Simulation summary

Crystal, System, Functional, Remark, Result
clean Ru(0001) surface, "reaction Ru(tmm)(CO)3 → C7H5O3Ru* + H* (by C-H scission; Ru(tmm)(CO)3 = tricarbonyl(trimethylenemethane)ruthenium) at a full inhibitor layer of FC6H4NH2 (bound by FC6H4NH2 → C6H5NF* + ½ H2; 2.5 per nm²), A = 1.57 nm² per cell", r²SCAN+rVV10, -, QTAIM charge of the reacting Ru atom at the transition state 0.11 e; QTAIM charge of the reacting C atom at the transition state -0.43 e; QTAIM charge of the reacting H atom at the transition state -0.03 e
"OH-terminated disordered RuO2 layer on Ru(0001) at 3.8 OH/nm², modelling native ruthenium oxide", "reaction C2H3O2* → C2H3O* + O* at a full inhibitor layer of acetic acid (bound by AcOH + OH* → C2H3O2* + H2O; 3.8 per nm²), A = 1.57 nm² per cell", r²SCAN+rVV10, one patch of a glass that a learned potential made, QTAIM charge of the reacting Ru atom at the transition state 1.36 e; QTAIM charge of the reacting C atom at the transition state 1.14 e; QTAIM charge of the reacting O atom at the transition state -0.78 e